DFT results

| formula | symmetry | system | method | summed spin population Σρ(Ga) [electrons] | summed spin population Σρ(In) [electrons] | summed spin population Σρ(Li) [electrons] | summed spin population Σρ(O) [electrons] | summed spin population Σρ(Zn) [electrons] |
|---|---|---|---|---|---|---|---|---|
| InGaZnO4 | P2/m | Ga on Zn's site next to Li on Zn's site, Ga and Zn ordered in rows, charge +1, spin 1/2, about C1 symmetry | r2SCAN on HSE06 geometries | -0.02 | 0.00 | -0.01 | 1.01 | 0.01 |